Formula, Symmetry, Theory, Formation enthalpy [eV per atom]
K₃NaBe₂F₈, "P3̄m1, #164", r2SCAN meta-GGA, -3.31
Li₆PuO₆, "R3̄m, #166", r2SCAN meta-GGA, -2.35